DFT results

Crystal	Space group	Method	Remark	Result	measured
LaCu4Al2	I4/mmm	DFT-r2SCAN	-	volume 15.7 Å³ per atom	-
RbSb4F13	I4/m	DFT-HSE06	-	calculated least direct gap 6.22 eV	-
cubic NaTl2ScF6	Fm-3m	DFT-HSE06	-	calculated least direct gap 5.72 eV	-
KCaAs	P63/mmc	DFT-HSE06	-	calculated band gap 1.49 eV	-
trigonal Hf2CH	P3m1	DFT-r2SCAN	-	magnetic moment 0.00 μB per atom	-
rhombohedral CsLuO2	R-3m	G0W0 from r2SCAN (with r2SCAN's spin-orbit coupling added)	-	calculated excess of the least direct gap over the band gap by G0W0 with spin-orbit coupling 0.34 eV	-
Hg2CoPt3Se6	P-3m1	DFT-r2SCAN	the magnetic order is undecided	largest atomic moment 0.21 μB; magnetisation 0.01 T; size of the spin polarisation at Fermi level 14 %; lead of parallel spins over the best other order 1 meV per magnetic atom	-
tetragonal Li5OCl3	P4/mmm	DFT-r2SCAN	-	density 2.06 g/cm³; energy above competing phases 17 meV/atom; cohesive energy 3.65 eV/atom	-
rhombohedral Tl2Sb2S	R3m	DFT-HSE06	-	calculated band gap 0.00 eV	-
trigonal Mn2TeO6	P-31c	DFT-PBE	-	volume 10.7 Å³ per atom	-
tetragonal rubidium ferrite	P4_12_12	DFT-r2SCAN	-	formation energy -1.78 eV per atom	-
hexagonal Ra3PtI4	P6_3/m	r2SCAN+rVV10	-	mass that the first step gives off as I 9.2 %	-
orthorhombic CsBa3PbBi	Pmc2_1	r2SCAN+rVV10	-	density 5.77 g/cm³; energy above competing phases 33 meV/atom; cohesive energy 2.99 eV/atom	-
orthorhombic EuRhO3	Pnma	DFT-PBE	-	formation energy -1.85 eV per atom	-
orthorhombic RaIn2Te4	Cccm	DFT-r2SCAN	-	calculated band gap 1.38 eV	-
rhombohedral La13Rh4Sb9Te4	R3	DFT-PBEsol	-	volume 30.5 Å³ per atom	-
orthorhombic Na2AuTl	Pnma	DFT-r2SCAN	-	formation energy -0.26 eV per atom	-
kalsilite (KAlSiO4)	P6_3	r2SCAN0	-	formation energy -3.08 eV per atom	formation enthalpy = -2114.5 kJ/mol (kalsilite, 298 K)
Tl2ThCl6	P312	r2SCAN+rVV10	-	magnetic moment 0.00 μB per atom	-
orthorhombic LiPN2	Pna2_1	DFT-r2SCAN	-	formation energy -0.96 eV per atom	-
cubic ScNi2Si	Fm-3m	DFT-r2SCAN	-	formation energy -0.63 eV per atom	-
cubic ordered KTa0.75Nb0.25O3	Im-3m	DFT-HSE06	-	calculated band gap 3.35 eV	-
EuReB4	Cmmm	the free ion's multiplets	-	free f ion's effective moment at 300 K 3.1 μB	-
tetragonal Ti5Ni4In	P4/m	DFT-r2SCAN	-	formation energy -0.36 eV per atom	-